DFT results

According to DFT-r2SCAN, an O atom (bonded to 2 In and 2 Zn; to 2 In and 1 Zn without the defect; 3.38 Å from the defect) at an O vacancy (charge +2; the missing O was bonded to 1 In, 1 Ga and 2 Zn; nearest metals Ga at 2.2 Å, In at 2.4 Å, Zn at 2.7 Å, Zn at 2.9 Å and Ga at 3.3 Å) in a-InGaZnO4 (cooling rate 270 K/ps) (remark: not checked against measurements; a learned potential made the glass; without the cell's charged background, about 0.2 eV higher per unit of positive charge; with the core hole its sign may differ) has an initial-state O 1s binding-energy shift (relative to its element's mean in the defect-free film) of 0.14 eV and an initial-state O 1s binding-energy shift (relative to the same atom without the defect) of 0.24 eV.